DFT results

[r²SCAN on HSE06 geometries] low quartz (SiO2), Sn-for-Si substitution paired with an O vacancy defect (SnSi–VO), charge -1, spin 1/2, about C1 symmetry, nucleus: O with 1 Si at 1.58 Å and 1 Sn at 2.02 Å, 2.02 Å from the atom with the most spin (remark: in a test radical the isotropic part was over 25% off the all-electron value): isotropic ¹⁷O HFCC = -28.2 MHz, A_dip(¹⁷O) (A∥ = A_iso + 2A_dip) = -4.30 MHz
[DD-PBE0 on HSE06 geometries] baddeleyite-type HfO2, B-for-Hf substitution (BHf), charge +1, spin 1, about C1 symmetry, nucleus: O with 3 Hf at 2.21 to 2.28 Å and 2 O at 2.51 to 2.53 Å, with the most spin (remark: a lower, rearranged state exists): isotropic ¹⁷O HFCC = -23.4 MHz, A_dip(¹⁷O) (A∥ = A_iso + 2A_dip) = -61.7 MHz, ¹⁷O quadrupolar coupling constant CQ = -14.2 MHz, ∫(ρ↑ − ρ↓) dV over the atom's Voronoi cell = 0.832 electrons